Simulation summary

Sc<sub>7</sub>B<sub>2</sub>N<sub>5</sub>H<sub>2</sub> (space group P3m1) / r2SCAN / calculated density: 3.98 g/cm3 / energy relative to competing phases: 53 meV/atom / cohesive energy (E<sub>coh</sub>): 5.94 eV atom⁻¹ / DOS at the Fermi level: 0.18 per eV per atom
Al<sub>7</sub>Zn<sub>2</sub>Na<sub>2</sub>P<sub>9</sub> (space group P3m1) / a learned potential, on slabs that it relaxed and DFT didn't / area-weighted surface energy of the Wulff shape (MLIP-relaxed slabs, no DFT relaxation): 0.92 J/m² / area fraction of the dominant facet family in the Wulff shape (MLIP-relaxed slabs, no DFT relaxation): 40 % / flatness of the Wulff construction from slabs optimized with a machine-learned interatomic potential and not with DFT: 1.33 / equilibrium crystal shape (ECS) elongation from MLFF-relaxed slabs without DFT relaxation: 1 / Wulff particle sphericity Ψ (surface slabs relaxed by a machine-learning force field, not DFT): 0.86
Ti<sub>3</sub>BaO<sub>7</sub> (space group P-1) / r2SCAN / calculated bandgap energy: 3.19 eV
Nd<sub>5</sub>B<sub>4</sub>C<sub>4</sub>S<sub>5</sub> (space group Cmce) / r2SCAN+rVV10 / mean atomic volume: 16.3 Å^3/atom
HfNbO₄ (space group P2₁/c, monoclinic) / r2SCAN / calculated bandgap energy: 0.14 eV
Re<sub>2</sub>TiB<sub>4</sub> (space group Immm) / r2SCAN / total magnetic moment per atom: 0.00 μB/atom
TcSi<sub>23</sub>O<sub>48</sub> (space group C2) / PBE0 / formation energy: -2.83 eV atom⁻¹
WB2S4 (space group P3m1) / r2SCAN+rVV10 / calculated density: 5.07 g/cm3 / energy relative to competing phases: 14 meV/atom / cohesive energy (E<sub>coh</sub>): 5.42 eV atom⁻¹
GaZn<sub>3</sub>Co (space group R-3m) / r2SCAN / mean atomic volume: 16.2 Å^3/atom
W<sub>7</sub>OsBa<sub>16</sub>O<sub>40</sub> (space group Cm) / r2SCAN (remark: the magnetic order is undecided) / largest atomic magnetic moment: 0.77 μ_B / magnetization: 0.02 T / energy of the lowest non-ferromagnetic order relative to the ferromagnetic state: 0.0 meV per magnetic atom
alpha-hexacelsian (Al<sub>2</sub>BaSi<sub>2</sub>O<sub>8</sub>), (0001) slab / r2SCAN / IP: 5.01 eV
AlGa<sub>3</sub>Ni<sub>4</sub> (space group Im-3m) / PBEsol / mean atomic volume: 11.8 Å^3/atom